Simulation summary

[r2SCAN+rVV10] a free-standing (100) film of 6 cation layers cut from polar orthorhombic (Pca21) ZrO2, polar axis c, 1×2 cell, bare, doped with 1 Ba for Zr and 1 O vacancy per 51 Å² cell, dopants in the outermost cation layer (remark: this method missed its lab check; the doped film is only metastable): ΔE_seg(Ba) relative to the central layer, negative favors segregation = -2.677 eV per Ba
[DD-PBE0 on HSE06 geometries] AlN, O–Ti defect pair (O_N–Ti_Al), charge +1, spin 1/2, about Cs symmetry, nucleus: Al with 4 N at 1.89 to 1.90 Å, 3.18 Å from the atom with the most spin, mean of 2 alike: quadrupole coupling constant CQ(²⁷Al) = 1.28 MHz, Voronoi spin population of the atom = 0.004 electrons
[rev-vdW-DF2] α-cristobalite SiO2(101) with 4.9 single silanols per nm², band of the O-H stretch of hydrogen-bonded OH bonded to Si (the higher in wavenumber of 2 such; one mode per cell) at the reacting site after the step O-Ru(C5H5)(CO)2* + H2O → O-Ru(OH)(CO)2* + CpH (earlier: RuCpEt(CO)2 binds at O-H and loses Et as C2H6), 1.6 nm² cell (remark: the product may have lower forms): average interatomic distance in the bonds that stretch = 0.984 Å
[DFT-r2SCAN] ordered Hf0.5Zr0.5O2 [Pc], N–Sr defect pair (N_O–Sr_Hf), polar orthorhombic phase, Hf and Zr in alternate (001) planes, charge -1, at a 4-fold site of O, C1 symmetry, local vibrational mode: the only one, mainly a stretch of O-N (remark: may lie within the host's longitudinal optical band): kinetic energy distribution (KED) fraction for the N atom in the defect = 0.44, fraction of the mode's kinetic energy on one O atom 1.53 Å from the defect N atom = 0.42
[DFT-r2SCAN] amorphous In-Ga oxide (In:Ga = 1:5), O atom (bonded to 3 Ga at 1.84 to 1.86 Å), defect-free, quenched sample 8 (remark: such values missed their lab check; a learned potential made the glass): ¹⁷O NMR quadrupolar coupling parameter C_Q = 5.87 MHz, ηQ = 0.31
[LAK with a full core hole on r2SCAN geometries] amorphous indium gallium zinc oxide with an atomic ratio of In:Ga:Zn = 2:3:1, O atom (neighbours Ga at 1.84 Å (which has 4 O), In at 2.06 Å (6 O), Zn at 2.07 Å (5 O)), defect-free, quenched sample 5, rearranged to a lower-energy structure, broadened by 1 eV, energy axis aligned to the experimental ZnO peak (remark: such values missed their lab check; a learned potential made the glass): rising-edge energy at 0.25 Mb in the O K-edge absorption spectrum = 531.83 eV, O K-edge XAS centroid (528–548 eV) = 538.73 eV, location of the 1st of 4 maxima in the O K-edge absorption cross-section = 534.0 eV, O K-edge NEXAFS peak energy (2nd peak out of 4) = 537.2 eV, O K-edge absorption peak energy (3rd of 4 peaks) = 544.6 eV, energy of the 4th of 4 peaks in the oxygen K-edge X-ray absorption spectrum = 546.9 eV
[ωB97M-V/SMD//B3LYP-D4] the first transition state in the aqueous cleavage of the Si-O bond of SiF3-OSiH3 (a cluster model of SiO2) by acid hydrolysis with H3O⁺, 6 further explicit waters, etchant at 1 mol/L, associative path; at this point: Si-O forms: WBI of the Si–O bond to the leaving group = 0.77, IAO charge on the central Si atom = 2.07 e, IAO-derived partial atomic charge on the O being displaced = -1.02 e, Wiberg bond order (WBO) of the forming silicon–oxygen bond = 0.24
[r2SCAN on r2SCAN+rVV10 geometries] bare Si0.5Ge0.5(100), with buckled dimers (p(2×2)), Si atom (in SiH3; bonded to 3 H, and to Ge of the surface) of reacted trisilylamine (split into SiH3 (on Ge) and H6NSi2 (on Si)), coverage 0.82 per nm² (remark: one random arrangement of the alloy; other products may be lower): net Bader charge of the silicon atom in the ground state = 2.08 e, Bader charge of Si with the core hole (hole charge included) = 1.07 e, adsorbate Bader electron gain in the core-hole state (overstates charge transfer) = 0.74
[r2SCAN + one-dimensional multiphonon theory with HSE06 coupling] monoclinic HfO2 [P2_1/c], C–vacancy defect pair (C_O–Vac_O), first O site 4-coordinate by Hf, mean 2.20 Å, second O site 3-coordinate by Hf, mean 2.08 Å, spin-only moments 1 μB (charge +1) and 0 μB (charge 0) (remark: one charge is never the lowest (negative U); other routes probably dominate; such values missed their lab check badly, and real capture can be far faster): direct nonradiative multiphonon electron capture cross section at T = 300 K, initial charge state +1 = 7.1e-24 cm²
[DFT-HSE06] ordered Mg0.5Zn0.5O [Pmc2_1], Zn-site Cr, ordered phase of the alloy (remark: this method missed its lab check): upper limit of the stable charge-state range = 2 e, lowest stable defect charge state = 0.00 e
[r2SCAN-D4/SMD//B3LYP-D4 with no outer waters and a literature proton hydration energy] the aqueous equilibrium [Sn(NH2OH)(H2O)4]²⁺ ⇌ [Sn(NH2OH)(OH)(H2O)2]⁺ + H2O + H⁺, ligand, in any protonation state: hydroxylamine (remark: the same calculation in ωB97M-V/SMD missed its lab check; the method's mean absolute error on like measurements is 4.0 log units): ionisation constant pKa at 25 °C = -1.0
[DLPNO-CCSD(T)/CBS//B3LYP-D4 plus ωB97M-V/SMD solvation] the aqueous cleavage of the Si-C bond of Si(OH)2-CH2 in the ring Si(OH)2CH2(SiH2CH2) (a cluster model of SiC or SiCO) by HF, 3 further explicit waters, etchant at 1 mol/L, associative path (remark: this method missed its lab check; the change with temperature is unreliable): decadic logarithm of the Eyring–Polanyi rate per bond in s⁻¹ at 80 °C with etchant at 1 mol dm⁻³ = -4.2
[DFT-PBEsol] Co [P6_3/mmc], cleavage through a sheet of V on Co sites in the (0001) plane, 1 V per 4 primitive in-plane unit cells (planar density 4.78 × 10¹⁴ cm⁻²), electrically neutral cell, fracture plane between layers initially 1.98 Å apart: cleavage stress σ at an opening of 0.57 Å (unrelaxed) = 36.6 GPa
[rev-vdW-DF2] single Pt adatom on a MoSe2 monolayer, non-reacted adsorption configuration (remark: the same calculation in r2SCAN+rVV10 missed its lab check; the program warned about an electronic state): adatom adsorption energy vs. free atom, sign chosen so that positive means bound = 2.94 eV
[ωB97M-V//ωB97X-D3(BJ)] vapor-phase conversion of CoH(PF3)3 into CoH(C2H5)I(PF3)3 via CH3CH2I oxidative addition: Eckart transmission coefficient for the highest-energy transition state at 100 °C = 1.1, Eckart transmission coefficient for the highest-energy transition state at 200 °C = 1.1, Eckart transmission coefficient for the highest-energy transition state at 300 °C = 1.1, Eckart transmission coefficient for the highest-energy transition state at 400 °C = 1
[r2SCAN on HSE06 geometries] GaN, Ca–Mn defect pair (Ca_Ga–Mn_Ga), charge 0, spin 3/2, about Cs symmetry, nucleus: Ga with 4 N at 1.89 to 2.03 Å, 3.3 Å from the atom with the most spin, mean of 2 alike: ⁶⁹Ga quadrupole coupling constant = 18.9 MHz, Voronoi spin population of the atom = 0.011 electrons
[DFT-r2SCAN] amorphous indium gallium zinc oxide with an atomic ratio of In:Ga:Zn = 10:1:1, O atom (bonded to 4 In; 2.81 Å from the defect) at an O vacancy holding one H (charge +1; as H on metal; the missing O was bonded to 2 In and 1 Ga; nearest metals In at 1.8 Å, In at 2.2 Å, Ga at 2.8 Å, In at 3.2 Å and In at 3.6 Å) (remark: such values missed their lab check; a learned potential made the glass): ¹⁷O NMR quadrupolar coupling parameter C_Q = 2.92 MHz, ηQ = 0.41
[DFT-r2SCAN] monoclinic HfO2(010) with molybdenum(110) top and bottom electrodes, Mo atom (bonded to 1 N at 2.08 Å and 9 Mo at 2.60 to 3.19 Å; bonded to the added N; in the electrode's outer plane) at N on O's site (1.4 Å outside the electrode's outer plane) in a stack (remark: one small model of the interface): ground-state net Bader charge on the molybdenum atom = 0.11 e
[LAK on r2SCAN geometries] amorphous indium gallium zinc oxide with an atomic ratio of In:Ga:Zn = 5:1:3, O atom (bonded to 2 In and 2 Zn; 3.68 Å from the defect) (the lower in coupling of 2 such) at interstitial H (charge -1; as a hydroxyl; nearest metals Zn at 2.5 Å, Zn at 2.8 Å, In at 2.8 Å, In at 2.8 Å and Zn at 2.8 Å) (remark: such values missed their lab check; a learned potential made the glass; it may ionize in a larger cell; metals trap two of the electrons, and in HSE06 such forms are almost never as stable as charge +1; includes a lasting rearrangement of the glass; the sign means little, as η is near 1): ¹⁷O NMR quadrupolar coupling parameter C_Q = -2.58 MHz
[HSE06-D3(BJ)//r2SCAN+rVV10] a-Si3N4 with 4.3 NH2/nm² and 4.3 NH/nm², etch step (*N)3SiF + HF(g) + HF(g) → (*N)2SiF2 + *NH + HF(g) (HF breaking the Si-N back bond, with a second HF as the proton's relay), fourfold-coordinated Si, initially 1.60 Å from F and 1.73/1.76/1.78 Å from its N neighbors, 1.78 Å bond dissociates, 1.16 nm² simulation cell (remark: r2SCAN+rVV10 missed its lab check on barriers; a higher saddle may lie on the way; its edge-sharing tetrahedra may be unusually reactive; one patch of a glass that a learned potential made; one site of one small amorphous model; the surface is metastable, as it has a lower form): barrier height relative to the separated reactants = -0.55 eV, E(TS) − E(adsorbed products) = 1.78 eV
[PBE0-D3(BJ) on r2SCAN+rVV10 geometries] MgSiO3 (amorphous), reaction Mg-O + NH3 → Mg-NH2 + H-O of one molecule with one Mg-O bond, for cleavage of one typical Mg–O bond of length 2.19 Å, Mg center bound to 6 O, departing O bound to 1 Si and 3 Mg, angles at O of 90°, 90° and 99° to the bond (remark: the same calculation in r2SCAN+rVV10 missed its lab check on reaction energies; a learned potential made the glass; other bonds change too; the search is unsure in glasses with a metal): reaction energy ΔE referenced to the isolated molecule and the bare glass, negative if favorable = 1.22 eV
[DFT-r2SCAN] grain-boundary diffusion of Ti in the Σ9 (114)[1-10] symmetric tilt boundary of bcc Mo (remark: this method missed its lab check): segregation energy referenced to the solute's lowest-energy site in bulk Mo (negative values favor segregation) = -0.25 eV
[LAK on r2SCAN geometries] amorphous Ga-Zn oxide (Ga:Zn = 1:2), Ga atom (neighbours O at 1.79, 1.82 and 1.86 Å; H at 1.68 Å; nearest metal Zn at 3.17 Å; 1.68 Å from the defect) at an O vacancy holding one H (charge +1; as H on metal; the missing O was bonded to 1 Ga and 2 Zn; nearest metals Ga at 1.8 Å, Zn at 1.9 Å, Zn at 2.4 Å, Zn at 3.3 Å and Zn at 3.4 Å) (remark: such values missed their lab check; a learned potential made the glass): ⁷¹Ga quadrupolar coupling constant C_Q = -11.5 MHz, ηQ = 0.87
[r2SCAN+rVV10] (2×1)-reconstructed diamond(100) surface, each dimer carbon bonded to a single H, etch step (*C)2(*CH)CH + CH3(g) → (*C)2(*CH)C• + CH4(g) (CH3• taking H), in-plane cell area of 1.01 nm² (remark: charges from the smooth valence density): atoms-in-molecules charge on the reacting hydrogen atom in the transition structure = 0.14 e
[rev-vdW-DF2] Co(CO)3(NO)* → Co(CO)3* + NO* on Co-precovered, Si-terminated CoSi2(111) (5.4 Co/nm²), A = 1.12 nm²: dTS(Co-N), breaking bond = 3.20 Å, transition-state imaginary-mode wavenumber with immobile slab atoms, sign dropped = 66 cm-1, net QTAIM charge on the adsorbate in the transition state = -0.72 e, change in forward activation energy on including zero-point energy = -0.01 eV
[ωB97M-V/SMD//B3LYP-D4] the aqueous cleavage of the Si-C bond of Si(OH)2F-CH2SiH3 (a cluster model of SiC or SiCO) by H3PO4, 3 further explicit waters, etchant at 1 mol/L, associative path (remark: this method missed its lab check): gas-phase electronic contribution to the activation free energy at 25 °C = -2.6 kJ/mol, implicit solvation contribution to the free energy barrier at 25 °C = 101.7 kJ/mol, zero-point energy contribution to the Gibbs free energy of activation at 25 °C = 2.7 kJ/mol, thermal enthalpy term in the activation free energy at 25 °C = -6.4 kJ/mol, activation entropy term −TΔS‡ at 25 °C = 69.7 kJ/mol
[RPBE//rev-vdW-DF2] Ir(hfac)(CO)2 adsorbed on Ir(211) precovered with 7.7 NH per nm², 1.82 nm² cell, hfac: hexafluoroacetylacetonate (remark: the same calculation in rev-vdW-DF2 missed its lab check on clean surfaces; an adsorbed state may be short-lived; it may split as it lands): adsorption energy, with more negative values meaning stronger binding = 0.59 eV
[DLPNO-CCSD(T)/CBS//B3LYP-D4 plus ωB97M-V/SMD solvation] Si-Cl bond cleavage in Si(SiH3)3-Cl (cluster model of halogen-etched Si) by aqueous OH⁻, with 1 more explicit water and 1 M etchant, direct path bypassing any adduct (remark: this method missed its lab check; no saddle was found, so a constrained structure stands in for it; with so few waters the separated reactants lie too high, so the etchant seems too reactive): Gibbs energy of activation Δ‡G at 25 °C referenced to the separated reactants (Si–O bond making, Si–Cl bond breaking, hydrogen transfer) = 32.9 kJ/mol
[LDA + Kubo-Greenwood on PBEsol geometries] Cu [Fm-3m], randomly placed I atoms on Cu sites, mean over directions with stationary atoms, 2.9 defects for every 100 sites of the host lattice: residual resistivity ρ0 = 21.5 micro-ohm cm, specific residual resistivity of the defects ρ0/c = 7.5 μΩ cm per % of sites
[r2SCAN on HSE06 geometries] monoclinic Ga2O3, Al–Li defect pair (Al_Ga–Li_Ga), charge -1, spin 1/2, on the Ga site with 4 O at a mean 1.84 Å and the Ga site with 6 O at a mean 2.00 Å, about C1 symmetry, nucleus: O with 2 Ga at 1.78 to 1.84 Å and 1 Li at 1.83 Å, 2.94 Å from the atom with the most spin (remark: in a test radical the isotropic part was over 25% off the all-electron value): Fermi contact hyperfine coupling a_iso of ¹⁷O = -6.90 MHz, axial component of the ¹⁷O hyperfine tensor, (A∥ − A_iso)/2 = -7.99 MHz
[PBEsol on HSE06 geometries] amorphous Al2O3/amorphous In3GaZn2O8 heterostructure, C on O's site with added H (charge +7; 0.6 Å into the amorphous In3GaZn2O8 from the interface; nearest its centre are O at 0.9 Å, H at 1.1 Å and C at 1.1 Å) in a stack (remark: atoms' shifts narrowly missed their lab check; one small model of the interface; includes a wider rearrangement of the stack; an unsure alignment; atoms move off their sites): defect-induced initial-state O 1s core-level shift for one atom 3.4 Å from the defect center = 0.32 eV, defect-induced initial-state O 1s core-level shift for one atom 3.5 Å from the defect center = 0.11 eV, defect-induced initial-state O 1s core-level shift for one atom 3.6 Å from the defect center = 0.84 eV, defect-induced initial-state O 1s core-level shift for one atom 4.1 Å from the defect center = 1.25 eV, defect-induced initial-state Zn 2p core-level shift for one atom 4.2 Å from the defect center = 0.10 eV
[HSE06 on r2SCAN geometries] amorphous indium gallium zinc oxide with an atomic ratio of In:Ga:Zn = 4:1:1, In atom (bonded to 5 O; 3.99 Å from the defect) at an O vacancy (charge 0; the missing O was bonded to 4 In; nearest metals In at 2.0 Å, In at 2.1 Å, In at 2.5 Å, In at 2.7 Å and Ga at 3.4 Å) (remark: such values missed their lab check, which had only other elements; a learned potential made the glass): ¹¹⁵In quadrupolar coupling constant C_Q = 327 MHz